When OZn [F-43m] (+3% equibiaxial strain in (111)) is calculated with PBEsol, the lowest q = 0 optical phonon frequency ν_opt (minus sign if imaginary) is 352.8 1/cm.
When β-CrPO4 [Cmcm] is calculated with PBE (remark: not the ground state; doubtful: it includes the strain energy of another functional's geometry), the formation energy is -2.04 eV atom⁻¹.